First-principles data

compound  space group  system  functional  remark  formation enthalpy [eV atom⁻¹]
K2NaCrH6  Fm-3m, no. 225  -  MACE-MPA-0+D3(BJ) (machine-learned potential)  -  -0.3
Ta2W3S10  Cm, no. 8  two-dimensional structure, 1L nanosheet  r²SCAN  doubtful: it includes the strain energy of another functional's geometry  -1.0